First-principles data

Cu4AlInS6 (Cm) by r²SCAN+SOC (remark: doubtful: it includes the strain energy of another functional's geometry) -> enthalpy of mixing ΔH_mix from the Imm2 end members Cu₂AlS₃ and Cu₂InS₃ 4.568 meV atom⁻¹